Calculated properties

Calculations on Mo2VSe2Te4 (P3m1) (-1% biaxial strain in the (0001) plane) with rev-vdW-DF2 yield a magnetic moment per atom of 0.09 Bohr magnetons per atom.